DFT results

Task: estimate the DFT-r2SCAN result for Cu2O2ScSeTeY (Imm2) (remark: doubtful).
Answer: orientationally averaged effective hole mass (harmonic average) 0.576 m0

Q: What does PET-OMAD-S (machine-learned potential) give for InGa2Al3P6 (C2)?
A: The B_0 is 78 GPa.